compound; symmetry; system; functional; remark; electron effective mass m* [m_e]
magnesium beryllium carbide (MgBe7C4); P-43m; -; HSE06; -; 0.28
CuAgAl2STe3; P1; -; HSE06; -; 0.18
gold gallium telluride (AuGaTe2); Ibam; 2D sheet, 2-layer slab; rev-vdW-DF2; -; 0.13
Mg3Sn5O8; Cmm2; -; r²SCAN+D3(BJ); -; 0.54
Ge2AlTaO6; R3; -; vdW-DF-C09; -; 1.64
Ge3SeTe2; P3m1; -; BEEF-vdW; -; 0.26
ScSeCl; Pmmn; 2D sheet, 2-layer slab; rVV10; -; 2.87
cesium potassium calcium antimonide (CsKCa2Sb2); P4mm; -; HSE06; doubtful; 0.24
SrPS4; P-1; -; HSE12; -; 0.84
LuCl2Br; C2/m; -; r²SCAN+D3(BJ); -; 0.91
cadmium mercury zinc selenide (CdHgZn3Se5); Imm2; -; LDA; -; 0.04
K2Y2Si2SeS7; P1; -; r2SCAN; doubtful; 1.50
Li10CuAgO8; C2/m; -; LDA; -; 1.20
Sr6SeTe5; C2/m; -; PBEsol; doubtful; 0.34
indium gallium aluminum phosphide (InGaAl4P6); P1; -; PBEsol; doubtful; 0.33
aluminum gallium telluride (Al5GaTe6); Cm; -; HSE06+D3(BJ); doubtful; 0.26